Q: What does PET-OMat-S (machine-learned potential) give for B3NP2 in P3m1?
A: The lowest optical phonon at the zone centre (negative if imaginary) is 200.7 cm⁻¹.

Task: estimate the DFT (r2SCAN) result for Al4ZrGeS10 in #38.
Answer: hole mass (harmonic mean over directions) 0.559 m_e

Q: What does hybrid DFT (HSE06) give for Er2TeS in R-3m?
A: The net magnetic moment is 1.50 μB/atom.

Task: estimate the DFT-PBEsol result for Ba2SnTe3 in #164.
Answer: shear modulus (Hill average) 18.81 GPa, Young's modulus (Hill average) 48.05 GPa, elastic constant C11 58.65 GPa, elastic constant C12 17.49 GPa and elastic constant C13 29.63 GPa

Task: estimate the optB88-vdW result for Hf3Pt2FeAl3 in #189.
Answer: net magnetic moment 0.10 μB/atom

Q: What does DFT (r2SCAN) give for Sc8Fe3RuPd4 in I4/mmm (+1% uniaxial strain along [001])?
A: The lattice constant a is 6.413 Å, the lattice constant c is 12.93 Å, the density is 6.585 g/cm³, the mean distance to the nearest neighbour is 2.744 Å, the shortest distance from Pd to its first shell of neighbours is 2.839 Å and the longest distance from Pd to its first shell of neighbours is 3.237 Å.

Task: estimate the DFT (r2SCAN) result for UIr6Ge6 in #191 (remark: not the ground state).
Answer: density of states within about 0.4 eV of the Fermi level 0.442 states/eV per atom, spin polarisation near the Fermi level 30.72 % and largest spin moment on one atom 1.981 μB

Task: estimate the PET-MAD-S 1.6 (machine-learned potential) result for Na2LaYS4 in #119.
Answer: bulk modulus 51 GPa